Calculated properties

[ωB97X-D3(BJ)] gas-phase formation of Y(SiH₃)Cl₂ and HCl from YCl₃ and SiH₄ by silylation: Y-Si distance (new bond in the first product) = 2.86 Å, Y-Si Mayer bond order (new bond in the first product) = 0.88, Hirshfeld charge on the Y in the first product = 0.83 e, H-Cl distance (new bond in the second product) = 1.28 Å, H-Cl Mayer bond order (new bond in the second product) = 0.99